Computed values

Zr2NbSi2 (space group P4/mbm), substitutional tungsten on the niobium site (WNb), 1 of 6 replaced / PET-OMat-S (machine-learned potential) / ΔE_sub 0.64 eV
Bi2CuO4 (copper bismuth oxide) (space group I4/mmm) / HISS / calculated energy gap 0.00 eV; vs experiment: Bi2CuO4 (P4/ncc): band gap = 1.7 eV